Formula  Symmetry  Case  Method  Remark  Result
Ti₃V₂N₄  C2/m  -  r2SCAN+D3(BJ)-ATM  -  density of states within about 0.2 eV of the Fermi level 0.272 states/eV per atom
ZrRh₂(100)  Pnma  11.1 Å slab  r²SCAN  -  density of states within about 0.2 eV of the Fermi level 0.781 states/eV per atom
TiNiGeSi(100)  Pmn2₁  3.8 Å slab  GGA-PBEsol  -  density of states within about 0.2 eV of the Fermi level 0.661 states/eV per atom
YFe₂GeP(100)  I4mm  7.7 Å slab  DFT-LDA  doubtful  density of states within about 0.2 eV of the Fermi level 0.904 states/eV per atom; spin polarisation near the Fermi level -3.67 %; largest spin moment on one atom 1.026 μB
Y₂IrSi(010)  Amm2  4.1 Å slab  HSE12  -  density of states within about 0.2 eV of the Fermi level 0.722 states/eV per atom
CuO₂Br(11-20)  R-3m  7.9 Å slab  HISS  -  density of states within about 0.2 eV of the Fermi level 0.062 states/eV per atom; spin polarisation near the Fermi level 21.33 %; largest spin moment on one atom 1.025 μB
Ti₂W  I4/mmm  -  DFT-LDA  -  density of states within about 0.2 eV of the Fermi level 1.723 states/eV per atom; mean Fermi velocity 2.633 10⁵ m/s
VMo  -  (001) thin film, ≈12-Å-thick layer, film plane {100} in the underlying cubic frame  GGA-PBEsol  -  density of states within about 0.2 eV of the Fermi level 1.284 states/eV per atom
CaPtP(001)  P2₁3  9.3 Å slab  r²SCAN  -  density of states within about 0.2 eV of the Fermi level 0.346 states/eV per atom
Ti3Zn2Ga  Cmmm  (100) surface, 7.9 Å film  r2SCAN+SOC  -  density of states within about 0.2 eV of the Fermi level 1.084 states/eV per atom
MgLa₂N₂(110)  I4/mmm  10.6 Å slab  r²SCAN  -  density of states within about 0.2 eV of the Fermi level 0.369 states/eV per atom
CoPtNi₂Al₂(110)  P4mm  8.0 Å slab  SOGGA  -  density of states within about 0.2 eV of the Fermi level 0.790 states/eV per atom; spin polarisation near the Fermi level -29.59 %; largest spin moment on one atom 1.288 μB
YScIr  P-62m  -  r²SCAN  -  density of states within about 0.2 eV of the Fermi level 1.219 states/eV per atom
Zr₂Al₃(110)  P4/m  18.7 Å slab  GGA-PBEsol  -  density of states within about 0.2 eV of the Fermi level 0.659 states/eV per atom
V₂Ni₃(001)  Cmcm  6.1 Å slab  HSE  -  density of states within about 0.2 eV of the Fermi level 0.370 states/eV per atom; spin polarisation near the Fermi level 3.54 %; largest spin moment on one atom 2.144 μB
LaZrSi(100)  P4/nmm  6.4 Å slab  GGA-PBEsol  -  density of states within about 0.2 eV of the Fermi level 1.399 states/eV per atom